Calculated properties

## bare (110) face of molybdenum, Mo(CO)6 adsorbed on a full inhibitor layer of 1-hexyne (bound by BuCCH → C6H9* + ½ H2; 5.9 per nm²), cell footprint 1.54 nm²
r2SCAN+rVV10 results
nearest-neighbour distance from the molecule's O to inhibitor H: 2.66 angstrom
elevation of the precursor's Mo above the highest non-hydrogen atom of the undisturbed layer: 3.6 angstrom
net Bader charge on the adsorbed molecule: -0.02 e

## bare (0001) face of ruthenium, RuO4 adsorbed on a full inhibitor layer of 1,3-dimethylimidazol-2-ylidene (bound by IMe → C5H7N2* + ½ H2; 3.8 per nm²), cell footprint 1.57 nm²
r2SCAN+rVV10 results
remark: the adsorbed precursor is ionized, so this holds only at about one per cell
nearest-neighbour distance from the molecule's O to inhibitor H: 2.08 angstrom
elevation of the precursor's Ru above the highest non-hydrogen atom of the undisturbed layer: 1.7 angstrom
net Bader charge on the adsorbed molecule: -0.98 e

## bare (110) face of tungsten, Hf(NO3)4 adsorbed on a full inhibitor layer of bis(dimethylamino)dimethylsilane (bound by SiMe2(NMe2)2 → SiC4H12N* + C2H6N*; 1.3 per nm²), cell footprint 1.48 nm²
r2SCAN+rVV10 results
remark: the adsorbed precursor is ionized, so this holds only at about one per cell
nearest-neighbour distance from the molecule's O to inhibitor H: 2.48 angstrom
elevation of the precursor's Hf above the highest non-hydrogen atom of the undisturbed layer: 3.0 angstrom
net Bader charge on the adsorbed molecule: -0.53 e

## pristine (100) surface of TiN, RuO4 adsorbed on a full inhibitor layer of ethanethiol (bound by EtSH → C2H5S* + ½ H2; 5.0 per nm²), cell footprint 1.78 nm²
r2SCAN+rVV10 results
remark: the adsorbed precursor is ionized, so this holds only at about one per cell
nearest-neighbour distance from the molecule's O to inhibitor H: 2.46 angstrom
elevation of the precursor's Ru above the highest non-hydrogen atom of the undisturbed layer: 1.5 angstrom
net Bader charge on the adsorbed molecule: -0.45 e